Within PBEsol on HSE06 geometries, an O vacancy with added F (charge +1; 1.1 Å into the β-Ga2O3 from the interface; nearest its centre are F at 0.0 Å, Ga at 1.9 Å and Ga at 1.9 Å) in a stack of amorphous Al2O3 on β-Ga2O3(-201) (remark: atoms' shifts narrowly missed their lab check; one small model of the interface; the glass has partly ordered) is found to have an initial-state Ga 2p binding-energy shift caused by the defect (mean over 2 atoms 1.9 Å from the defect's centre) of 0.92 eV, an initial-state Ga 2p binding-energy shift caused by the defect (one atom 2.2 Å from the defect's centre) of 0.69 eV, an initial-state O 1s binding-energy shift caused by the defect (one atom 2.8 Å from the defect's centre, the lower in value of 2 sorts there) of 0.34 eV, an initial-state O 1s binding-energy shift caused by the defect (mean over 3 atoms 2.8 Å from the defect's centre, the higher in value of 2 sorts there) of 0.48 eV, an initial-state O 1s binding-energy shift caused by the defect (one atom 2.9 Å from the defect's centre, the lower in value of 2 sorts there) of 0.32 eV and an initial-state O 1s binding-energy shift caused by the defect (mean over 3 atoms 2.9 Å from the defect's centre, the higher in value of 2 sorts there) of 0.51 eV.
Within PBEsol on HSE06 geometries, a Ga dangling bond (backed by three N) (charge 0; spin moment 1 μB; 0.6 Å into the GaN from the interface at the Ga face (0001) of GaN; nearest its centre are Ga at 0.0 Å, N at 2.0 Å and N at 2.0 Å) in a stack of SiO2 on the polar faces of GaN (remark: atoms' shifts narrowly missed their lab check; one small model of the interface) is found to have an initial-state Ga 2p binding-energy shift caused by the defect (one atom 0.0 Å from the defect's centre) of 0.33 eV, an initial-state N 1s binding-energy shift caused by the defect (one atom 2.0 Å from the defect's centre, the lower in value of 2 sorts there) of 0.03 eV, an initial-state N 1s binding-energy shift caused by the defect (mean over 2 atoms 2.0 Å from the defect's centre, the higher in value of 2 sorts there) of 0.11 eV, an initial-state Ga 2p binding-energy shift caused by the defect (mean over 3 atoms 3.1 Å from the defect's centre) of 0.00 eV, an initial-state Ga 2p binding-energy shift caused by the defect (mean over 4 atoms 3.2 Å from the defect's centre) of 0.03 eV and an initial-state O 1s binding-energy shift caused by the defect (one atom 3.2 Å from the defect's centre) of 0.03 eV.
Within PBEsol on HSE06 geometries, an O vacancy with added 2 F (charge 0; 2.9 Å into the amorphous InGaZnO4 from the interface; nearest its centre are F at 1.1 Å, F at 1.3 Å and Ga at 2.0 Å) in a stack of model 2 of an amorphous SiO2 film on amorphous InGaZnO4 (remark: atoms' shifts narrowly missed their lab check; one small model of the interface; includes a wider rearrangement of the stack) is found to have an initial-state Ga 2p binding-energy shift caused by the defect (one atom 2.0 Å from the defect's centre) of 0.26 eV, an initial-state Zn 2p binding-energy shift caused by the defect (one atom 2.2 Å from the defect's centre) of 0.11 eV, an initial-state Ga 2p binding-energy shift caused by the defect (one atom 2.4 Å from the defect's centre) of 0.34 eV, an initial-state O 1s binding-energy shift caused by the defect (one atom 2.8 Å from the defect's centre) of 0.32 eV, an initial-state O 1s binding-energy shift caused by the defect (one atom 2.9 Å from the defect's centre) of 0.12 eV and an initial-state O 1s binding-energy shift caused by the defect (one atom 3.0 Å from the defect's centre) of 0.01 eV.